Calculated properties

| compound | symmetry | system | method | result |
|---|---|---|---|---|
| TiHf$_{2}$TaSe$_{8}$ | C2/m, No. 12 | - | r²SCAN+D3(BJ) | D(E) averaged from about 0.4 eV below to about 0.4 eV above E$_{F}$ 0.345 states/eV per atom |
| CrIr$_{7}$ | Fm$\bar{3}$m, No. 225 | substitutional Pt on the Ir site (next to 12 Ir), 1/28 substitution | DFT-r2SCAN | D(E) averaged from about 0.4 eV below to about 0.4 eV above E$_{F}$ 0.789 states/eV per atom; spin polarization near the Fermi level 15.80 %; maximum spin magnetic moment on a single atom 2.744 Bohr magnetons |
| Pt$_{3}$Cu$_{4}$Al | R3m, No. 160 | substitutional Au on the Cu site (site 3 of 4), 6.25% Au doping | DFT-r2SCAN | D(E) averaged from about 0.4 eV below to about 0.4 eV above E$_{F}$ 0.549 states/eV per atom |
| Ca8BiSb5 | I-4 | - | DFT-HSE06 | D(E) averaged from about 0.4 eV below to about 0.4 eV above E$_{F}$ 0.515 states/eV per atom |
| La$_{6}$Co$_{6}$Ni$_{6}$As$_{11}$P | C222, No. 21 | - | DFT (LDA) | D(E) averaged from about 0.4 eV below to about 0.4 eV above E$_{F}$ 0.622 states/eV per atom |
| SrNi3Al2 | P6/mmm | In substituting for Al, 1 in 12 | DFT-HSE06 | D(E) averaged from about 0.4 eV below to about 0.4 eV above E$_{F}$ 0.282 states/eV per atom |
| TiSnPt$_{2}$Se$_{8}$ | P$\bar{1}$, No. 2 | substitutional Sb on the Pt site, 1/4 substitution | MS-B86bl | D(E) averaged from about 0.4 eV below to about 0.4 eV above E$_{F}$ 0.242 states/eV per atom |
| Sc$_{3}$Cu$_{2}$Ga$_{3}$ | Cmcm, No. 63 | substitutional Ge on the Ga site (10-fold site), 1/18 substitution | DFT-r2SCAN | D(E) averaged from about 0.4 eV below to about 0.4 eV above E$_{F}$ 0.552 states/eV per atom |